Sr3CuAg2As3 [R32] by PBEsol -> bulk modulus K 59 GPa
platinum (Pt) by r2SCAN -> bulk modulus K 274 GPa; vs observed: bulk modulus = 282.7 GPa (fcc, 298 K, derived from single-crystal elastic constants)